Formula; Space group; Method; Remark; ΔEf [eV/atom]
MoPt2; No. 191; DFT (PBEsol); -; -0.2
TlAlPAs; Pmm2; DFT (r2SCAN); -; -0.2
CrAl; No. 227; r²SCAN+rVV10; -; -0.2
PtN2O2; No. 166; r²SCAN+rVV10; -; -0.4
AuYO2; No. 166; DFT (PBEsol); -; -2.3
TaPd; No. 129; LDA+SOC; -; -0.4
MgMnCu4Cd2; No. 123; DFT (PBEsol); -; 0.1
NbZrTi2O8; No. 89; TM; doubtful: it includes the strain energy of another functional's geometry; -3.1
LuRu2GaC; No. 63; DFT (r2SCAN); doubtful: it includes the strain energy of another functional's geometry; -0.4
GeSi4C; No. 156; r²SCAN+rVV10; -; 0.4
Hf4Nb3C6; No. 166; PET-OMAD-S (machine-learned potential); -; -0.5
In8P2As4BiSb; No. 121; DFT (r2SCAN); -; -0.3
MoFe3B4; No. 6; PET-OMat-S (machine-learned potential); -; -0.3
Y2Pt4In3; No. 164; AM05; doubtful: it includes the strain energy of another functional's geometry; -0.7
Pb8S3O2SeTe2; No. 25; TM; doubtful: it includes the strain energy of another functional's geometry; -0.5
K2Sc2Bi2S; No. 139; rVV10; -; -1.0